Simulation summary

We ran DD-PBE0 on HSE06 geometries on an interstitial Tc atom in Si (charge: 0 e, spin state: S = 1/2, approximate point group: -42m (D2d)) (remark: sensitive to the k-mesh) and found that its total silicon spin population is 0.60 electrons and its total technetium spin population is 0.40 electrons.